crystal	symmetry	system	theory	remark	average displacement of first-nearest-neighbor atoms away from the defect site [angstrom]	largest displacement of a host atom [angstrom]
tetragonal mercury indium sulfide	I41/amd	neutral indium vacancy, 28-atom cell	r2SCAN	-	-0.009	0.143
orthorhombic PdAgO3	Cmmm	neutral silver antisite on the palladium site, 30-atom cell	r2SCAN	-	0.137	0.227
monoclinic Pd2Te2SeS	P21	neutral palladium vacancy (site 1 of 2), 24-atom cell	r2SCAN+rVV10	-	0.071	0.436
rhombohedral YSc2AlN4	R-3m	neutral scandium antisite on the yttrium site, 32-atom cell	r2SCAN	-	-0.063	0.063
Sc2IrAl	P4/mmm	neutral Sc vacancy, 32-atom cell	r2SCAN	-	-0.078	0.554
cubic V6AlSn	Pm-3	neutral tin vacancy, 32-atom cell	r2SCAN	-	-0.094	0.095
HfRhNi2	P4/mmm	neutral Rh vacancy, 32-atom cell	r2SCAN	-	-0.015	0.068
orthorhombic Sc3SiS2	Immm	neutral silicon antisite on the sulfur site, 30-atom cell	r2SCAN	-	-0.006	0.036
monoclinic Cd3Zn3Se5Te	Cm	neutral tellurium antisite on the selenium site (site 2 of 5), 36-atom cell	r2SCAN	-	0.135	0.136
tetragonal scandium oxyorthosilicate	I41/amd	neutral oxygen vacancy (4-fold site), 32-atom cell	r2SCAN	-	0.102	0.106
PtPdAg14	Amm2	neutral Pt-on-Ag antisite (site 5 of 7), 32-atom cell	r2SCAN	-	-0.018	0.054
ScMnPt2	P4/mmm	neutral Sc vacancy, 32-atom cell	r2SCAN	-	-0.056	0.169
monoclinic PtNi2Ag3O6	C2/m	neutral nickel antisite on the silver site (site 1 of 2), 36-atom cell	r2SCAN	doubtful	-0.264	0.267
Cd5HgSe5Te	Cm	neutral Se vacancy (site 5 of 5), 36-atom cell	PBEsol	-	-0.123	1.443
Cs2ZnF5	P4/mmm	neutral Cs vacancy, 32-atom cell	r2SCAN	-	0.092	0.223
monoclinic Zr6C3N2	C2/m	neutral carbon vacancy (site 1 of 2), 33-atom cell	r2SCAN	-	0.064	0.072